According to r²SCAN+U, Mn₂Sn₃O₈ [C2/m, no. 12] has a spin-spiral stabilization energy relative to the most stable collinear configuration of 0.0 meV per magnetic atom, a deviation from collinearity of the nearest mutually rotated spins in the spin spiral of 0.00 degrees and a magnitude of the spin-spiral wave vector q of 0 ° per nm.